Formula  Space group  System  Method  Remark  Result
aluminum nitride (AlN)  P6₃mc  ordered alloy with calcium at a site fraction x = 1/8 on the aluminum sublattice, wurtzite structure, neutral Al7CaN8 cell of symmetry Cm, in shear on (10-10) along [-12-10], other stresses relaxed  r²SCAN  the cell distorts with no load, and only one orientation of that was followed  change in volume when sheared to 21% strain -2.2 %; change in volume when sheared to 21.9% strain -2.5 %; change in volume when sheared to 22.8% strain -2.9 %; change in volume when sheared to 24.5% strain -5.3 %
cubic Si  Fd3̄m  under uniaxial compression along [111], all other stress components relaxed  r²SCAN  -  dilatation ΔV/V_0 at an applied compressive strain of 0.8% -0.5 %; dilatation ΔV/V_0 at an applied compressive strain of 2% -1.3 %; dilatation ΔV/V_0 at an applied compressive strain of 4% -2.6 %; dilatation ΔV/V_0 at an applied compressive strain of 6% -3.8 %; dilatation ΔV/V_0 at an applied compressive strain of 8% -5.1 %; dilatation ΔV/V_0 at an applied compressive strain of 10% -6.3 %
gallium arsenide (GaAs)  F4̄3m  ordered alloy with carbon at a site fraction x = 1/8 on the arsenic sublattice, cell formula Ga₈As₇C, SG F4̄3m, charge 0, tensile axis [111], other σ_ij = 0  r²SCAN  -  volume change at 1% tensile strain 0.6 %; volume change at 2.5% tensile strain 1.4 %; volume change at 5% tensile strain 2.8 %; volume change at 7.5% tensile strain 4.5 %; volume change at 10% tensile strain 6.4 %; volume change at 12.5% tensile strain 8.3 %
hexagonal N4 Si3  P6₃/m  β-Si₃N₄-type phase, (011̄0)[21̄1̄0] slip system, shear with all other strains free to relax  r²SCAN  -  change in volume when sheared to 1.4% strain 0.0 %; change in volume when sheared to 3.5% strain 0.0 %; change in volume when sheared to 7% strain -0.2 %; change in volume when sheared to 10.5% strain -0.4 %; change in volume when sheared to 14% strain -0.8 %; change in volume when sheared to 17.5% strain -1.3 %
GaN  P63mc  ordered alloy with Sc on 1 of 4 Ga sites, wurtzite structure, neutral Ga3ScN4 cell of symmetry P3m1, Sc fills whole (0001) planes, in tension along [0001], other stresses relaxed  r²SCAN  -  volume change at 1% tensile strain 0.5 %; volume change at 2.5% tensile strain 1.3 %; volume change at 5% tensile strain 2.8 %; volume change at 7.5% tensile strain 4.5 %; volume change at 10% tensile strain 6.3 %; volume change at 12.5% tensile strain 8.4 %
cubic indium phosphide (InP)  F4̄3m  under (001)[100] shear, all other stress components relaxed  r²SCAN  -  change in volume when sheared to 1.4% strain 0.0 %; change in volume when sheared to 3.5% strain 0.0 %; change in volume when sheared to 7% strain -0.1 %; change in volume when sheared to 10.5% strain -0.1 %; change in volume when sheared to 14% strain -0.2 %; change in volume when sheared to 17.5% strain -0.3 %
hexagonal tungsten selenide (WSe₂)  P6₃/mmc  2H polytype, [0001] uniaxial tension, all other stress components zero  r2SCAN+rVV10  -  volume change at 1% tensile strain 0.9 %; volume change at 2.5% tensile strain 2.3 %; volume change at 5% tensile strain 4.7 %; volume change at 7.5% tensile strain 7.2 %; volume change at 8.8% tensile strain 8.4 %; volume change at 9.4% tensile strain 9.0 %
C  Fd-3m  in tension along [111], other stresses relaxed  r²SCAN  -  volume change at 13.8% tensile strain 12.6 %; volume change at 15% tensile strain 13.4 %
cubic Ge  Fd3̄m  under (001)[110] shear, all other stress components relaxed  r²SCAN  -  change in volume when sheared to 1.4% strain 0.0 %; change in volume when sheared to 3.5% strain 0.0 %; change in volume when sheared to 7% strain 0.2 %; change in volume when sheared to 10.5% strain 0.5 %; change in volume when sheared to 14% strain 0.7 %; change in volume when sheared to 17.5% strain 1.0 %
cubic Ru-Al compound RuAl  Pm3̄m  under uniaxial compression along [111], all other stress components relaxed  r²SCAN  past the first instability in r2SCAN  dilatation ΔV/V_0 at an applied compressive strain of 12% -6.6 %; dilatation ΔV/V_0 at an applied compressive strain of 14% -7.6 %; dilatation ΔV/V_0 at an applied compressive strain of 16% -8.7 %; dilatation ΔV/V_0 at an applied compressive strain of 18% -9.6 %; dilatation ΔV/V_0 at an applied compressive strain of 20% -10.4 %; dilatation ΔV/V_0 at an applied compressive strain of 22% -11.3 %
cubic Mo  Im3̄m  under (110)[11̄0] shear, all other stress components relaxed  r²SCAN  -  change in volume when sheared to 1.4% strain 0.0 %; change in volume when sheared to 3.5% strain 0.1 %; change in volume when sheared to 7% strain 0.2 %; change in volume when sheared to 10.5% strain 0.4 %; change in volume when sheared to 14% strain 0.7 %; change in volume when sheared to 15.8% strain 0.9 %
hexagonal tantalum nitride (TaN)  P6̄m2  WC structure, under uniaxial tensile stress along [101̄1]  r²SCAN  -  volume change at 1% tensile strain 0.6 %; volume change at 2.5% tensile strain 1.4 %; volume change at 5% tensile strain 2.9 %; volume change at 7.5% tensile strain 4.4 %; volume change at 10% tensile strain 5.8 %; volume change at 11.7% tensile strain 6.6 %
cubic titanium nitride (TiN)  Fm3̄m  under uniaxial compression along [110], all other stress components relaxed  r²SCAN  past the first instability in r2SCAN  dilatation ΔV/V_0 at an applied compressive strain of 26% -11.3 %; dilatation ΔV/V_0 at an applied compressive strain of 26.5% -11.2 %; dilatation ΔV/V_0 at an applied compressive strain of 27% -10.7 %; dilatation ΔV/V_0 at an applied compressive strain of 28% -10.6 %
cubic cobalt silicide (CoSi₂)  Fm3̄m  C1 fluorite lattice, compression ∥ [110], all other σ_ij = 0  r²SCAN  past the first instability in r2SCAN  dilatation ΔV/V_0 at an applied compressive strain of 14% -3.1 %; dilatation ΔV/V_0 at an applied compressive strain of 16% -4.1 %; dilatation ΔV/V_0 at an applied compressive strain of 18% -5.0 %; dilatation ΔV/V_0 at an applied compressive strain of 20% -6.0 %; dilatation ΔV/V_0 at an applied compressive strain of 21% -6.3 %; dilatation ΔV/V_0 at an applied compressive strain of 22% -6.3 %
tetragonal molybdenum silicide (MoSi₂)  I4/mmm  C11b, [100](010) shear, all other σ_ij = 0  r²SCAN  -  change in volume when sheared to 1.4% strain 0.0 %; change in volume when sheared to 3.5% strain 0.1 %; change in volume when sheared to 7% strain 0.5 %; change in volume when sheared to 10.5% strain 1.2 %; change in volume when sheared to 14% strain 2.1 %
tetragonal tungsten silicide (WSi₂)  I4/mmm  C11b, [100](001) shear, all other σ_ij = 0  r²SCAN  past the first instability in r2SCAN  change in volume when sheared to 24.5% strain 4.4 %; change in volume when sheared to 26.2% strain 5.3 %; change in volume when sheared to 28% strain 6.5 %
rhombohedral lithium niobium oxide (LiNbO₃)  R3c  isostructural with LiNbO₃, stretched biaxially to equal strains in the (0001) plane, thickness free to change  r²SCAN  past the first instability in r2SCAN  ΔV/V_0 at 6% biaxial strain 9.5 %; ΔV/V_0 at 8% biaxial strain 13.4 %; ΔV/V_0 at 8.5% biaxial strain 14.4 %; ΔV/V_0 at 9% biaxial strain 15.7 %; ΔV/V_0 at 10% biaxial strain 18.0 %; ΔV/V_0 at 12% biaxial strain 23.3 %
trigonal O2 Si1  P3₁21  trigonal α-quartz lattice, 1D strain along the (0001) plane normal, transverse lattice vectors frozen  r²SCAN  past the peak, where the crystal may have given way  volume change at 43.5% tensile strain 43.5 %
cubic Rh  Fm3̄m  under equibiaxial tensile strain in the (111) plane, relaxed along the normal  r²SCAN  run without spin, though a magnetic state lies lower at the highest stress; past the first instability in r2SCAN  ΔV/V_0 at 10% biaxial strain 14.5 %; ΔV/V_0 at 12% biaxial strain 17.1 %; ΔV/V_0 at 14% biaxial strain 19.6 %; ΔV/V_0 at 16% biaxial strain 21.7 %